Crystal & Symmetry & Method & Result \\
\hline
CoMn$_2$(PO$_4$)$_3$ & No. 2 & r2SCAN+U & P–O nearest-neighbor distance 1.49 Å; Mn–O nearest-neighbor distance 1.84 Å; Co–O nearest-neighbor distance 2.05 Å \\
SrCu$_2$GaAl & No. 44 & r²SCAN & Cu–Al nearest-neighbor distance 2.47 Å; Cu–Ga nearest-neighbor distance 2.51 Å; Sr–Ga nearest-neighbor distance 3.28 Å \\
Ac$_2$CoSnO$_6$ & No. 12 & r2SCAN+U & Sn–O nearest-neighbor distance 2.06 Å; Co–O nearest-neighbor distance 2.10 Å; Ac–O nearest-neighbor distance 2.49 Å \\
Sc$_4$Pd$_2$ZnGa & No. 166 & r²SCAN & Sc–Pd nearest-neighbor distance 2.86 Å; Sc–Zn nearest-neighbor distance 2.87 Å; Sc–Ga nearest-neighbor distance 2.88 Å \\
La$_3$CTe & No. 11 & r2SCAN+rVV10 & La–C nearest-neighbor distance 2.50 Å; La–Te nearest-neighbor distance 3.27 Å \\
sodium orthotellurate & No. 148 & r²SCAN & Te–O nearest-neighbor distance 1.97 Å; Na–O nearest-neighbor distance 2.26 Å \\
Ca$_4$Pd$_3$Ga & No. 25 & r²SCAN & Pd–Ga nearest-neighbor distance 2.53 Å; first-neighbor distance r(Pd–Pd) 2.76 Å; Ca–Pd nearest-neighbor distance 2.95 Å \\
Na$_4$Pd$_3$RhO$_8$ & No. 12 & r²SCAN & Pd–O nearest-neighbor distance 2.01 Å; Rh–O nearest-neighbor distance 2.01 Å; Na–O nearest-neighbor distance 2.26 Å \\
LiCuPtO$_4$ & No. 74 & r²SCAN & Cu–O nearest-neighbor distance 1.99 Å; Li–O nearest-neighbor distance 2.00 Å; Pt–O nearest-neighbor distance 2.01 Å \\
K$_2$AgRhBr$_6$ & No. 164 & r2SCAN+rVV10 & Rh–Br nearest-neighbor distance 2.51 Å; Ag–Br nearest-neighbor distance 2.82 Å; K–Br nearest-neighbor distance 3.42 Å \\
Sr$_2$HoReO$_6$ & No. 225 & r²SCAN & Re–O nearest-neighbor distance 1.95 Å; Ho–O nearest-neighbor distance 2.18 Å; Sr–O nearest-neighbor distance 2.92 Å \\
GdCrIrO$_6$ & No. 163 & r2SCAN+U & Ir–O nearest-neighbor distance 1.94 Å; Cr–O nearest-neighbor distance 1.95 Å; Gd–O nearest-neighbor distance 2.32 Å \\
Cu$_2$GaF$_6$ & No. 58 & r2SCAN+U & Ga–F nearest-neighbor distance 1.89 Å; Cu–F nearest-neighbor distance 1.99 Å \\
CuInGa3 & P21/m & r²SCAN & Cu–Ga nearest-neighbor distance 2.48 Å; Cu–In nearest-neighbor distance 2.82 Å \\
BaHgBr$_4$ & No. 88 & r2SCAN+rVV10 & Hg–Br nearest-neighbor distance 2.65 Å; Ba–Br nearest-neighbor distance 3.26 Å \\
Y$_3$Ni$_2$Sn$_2$ & No. 71 & r²SCAN & first-neighbor distance r(Ni–Ni) 2.22 Å; Ni–Sn nearest-neighbor distance 2.61 Å; Y–Ni nearest-neighbor distance 2.87 Å \\